{"formula": "Pd₂LiCs₃H₄", "sg": "Amm2", "xc": "HSE06", "theoretical band gap [eV]": 0.81}
{"formula": "Pt₂BaP", "sg": "I4₁/amd", "case": "(110) in-plane biaxial strain of +3%", "xc": "LDA", "volume [Å³ per atom]": 25.7}